Computed values

* GaInN3Sc [C2/m], Cd substitutional on Ga (Cd_Ga) (site 1 of 2), substituted fraction x = 1/4: HSE06 (remark: doubtful: it includes the strain energy of another functional's geometry) substitution energy 3.34 eV
* CuRuZn2, film with its surfaces parallel to the (110) planes, thickness ≈ 8 Å, Pd substituted for the outermost Cu: HSE06 work function 4.69 eV
* C2CuK [P4/mmm]: PBEsol0 calculated band gap 3.66 eV
* Au2MgY (10-10) [P63/mmc], film thickness 4.0 Å: r2SCAN+SOC work function 3.57 eV
* Hf2IrSi2 [C2/m], Bi substitutional on Si (Bi_Si), substituted fraction x = 1/12: MACE-MPA-0 (machine-learned potential) substitution energy 3.20 eV
* Sc3Se [Pnma]: SCAN+rVV10 density of states within about 0.4 eV of the Fermi level 0.931 states/eV per atom
* TaSn2 [P3212]: r²SCAN density of states within about 0.4 eV of the Fermi level 0.403 states/eV per atom
* BaI4 (100) [P-1], film thickness 11.5 Å: optB88-vdW electron affinity 4.41 eV
* InLa2Pd4Si3 [P-4m2], neutral vacant La site (Va_La), 30-atom supercell, elemental reference states: HSE06 (remark: doubtful: it includes the strain energy of another functional's geometry) formation energy 4.54 eV
* Al3La2Pt [R-3m], Sn substitutional on Al (Sn_Al), substituted fraction x = 1/12: TM (remark: doubtful: it includes the strain energy of another functional's geometry) substitution energy -0.34 eV
* hexagonal Fe3Sn, Zn substitutional on Fe (Zn_Fe), substituted fraction x = 1/18: r²SCAN lattice constant a 5.513 Å, lattice constant c 4.349 Å, mean distance from the doped site to its 12 nearest neighbours 2.730 Å, change in volume per atom 1.135 %
* Fe4Pd2Pt3 (001) [C2/m], film thickness 7.7 Å: r²SCAN magnetic moment 1.69 μB per atom
* B35 FeGe, Cr substitutional on Fe (Cr_Fe), substituted fraction x = 1/18: PBEsol density of states within about 0.4 eV of the Fermi level 0.813 states/eV per atom, spin polarisation near the Fermi level -49.27 %, largest spin moment on one atom 1.532 μB
* Nb5P8Ta3 [Cm], neutral vacant Nb site (Va_Nb) (site 2 of 5), 32-atom host supercell: HSE06 density of states within about 0.4 eV of the Fermi level 0.277 states/eV per atom
* Ba2AuO4 [I4/mmm], (001) surface, 6.4 Å film: HSE06 (remark: doubtful: it includes the strain energy of another functional's geometry) surface energy 0.49 J/m²
* YSc4AlN6 [C2/m], (100) surface, 9.5 Å film: HSE06 (remark: doubtful: it includes the strain energy of another functional's geometry) surface energy 2.74 J/m²